Calculated properties

According to r2SCAN+rVV10, C<sub>9</sub>H<sub>14</sub>O<sub>2</sub> (P2<sub>1</sub>) has a splitting of the top two valence bands of 0.24 eV.